First-principles data

LiIrO₃ (lithium iridium oxide) (R3c) | DFT-r2SCAN | total magnetic moment per atom 0.00 μ_B/atom
intermetallic La₃Zn (Pm3̄m) | DFT-r2SCAN | calculated E_gap 0.00 eV
AcCuBi2 (P4/nmm) | r2SCAN+rVV10 | density 10.41 g/cc | energy relative to competing phases 21 meV per atom | cohesive energy 3.89 eV per atom | electronic DOS g(EF) 0.32 per eV per atom
VCoP₂ (vanadium cobalt phosphide) (P3̄m1) | DFT-r2SCAN | density 5.50 g/cc | energy relative to competing phases 58 meV per atom | cohesive energy 4.73 eV per atom | electronic DOS g(EF) 0.52 per eV per atom